Simulation summary

In-Ni compound InNi4 in Immm, #71 by GGA-PBEsol => net magnetization 0.23 μ_B/atom
rubidium chromium sulfide RbCr5S8 in C2/m, #12 by mTASK => net magnetization 1.07 μ_B/atom
MnSnCl6 in P312 by HSE (remark: not the ground state) => net magnetization 0.62 μ_B/atom
cadmium cobalt fluoride CdCoF5 in Immm, #71, opposite spins on successive (001) layers by N12 => net magnetization 0.00 μ_B/atom
Ti-Co-Ni compound TiCo3Ni5 in Imm2, #44 by GGA-PBEsol => net magnetization 0.61 μ_B/atom
Ca2CoTeO6 in P21/c, spins alternating (001) planes by N12 => net magnetization 0.00 μ_B/atom
Nb-W-Co-Al compound Nb4W2CoAl in R-3m, #166 by r²SCAN => net magnetization 0.21 μ_B/atom
TiCoCu in I4mm, +1.6% biaxial strain in the (001) plane by r²SCAN => net magnetization 0.23 μ_B/atom
MgCu2Zn3O6 in P31m by BLYP => net magnetization 0.00 μ_B/atom
MnNiZn6 in I4/mmm, at 6 GPa by GGA-PBEsol => net magnetization 0.00 μ_B/atom
Cs2LiCrH6 in P-3m1, on the lattice of Rb2LiCrH6 by HSE => net magnetization 0.30 μ_B/atom
Nb-Co compound NbCo2 in P63/mmc, #194, (0001) biaxial strain, ε = +0.8% by HISS => net magnetization 1.54 μ_B/atom
Ce2SeH4 in R-3m, #166 by PBEsol+SOC => net magnetization 0.27 μ_B/atom
Sc-Co-Ga compound Sc3Co2Ga in P4/mmm, #123, ferromagnetic by BEEF-vdW => net magnetization 0.13 μ_B/atom
neodymium iridium phosphide NdIrP in I41md, #109 by MS-B86bl => net magnetization 1.04 μ_B/atom
Fe-Ni-Pd compound Fe2Ni3Pd4 in C2/m, #12 by r²SCAN => net magnetization 1.12 μ_B/atom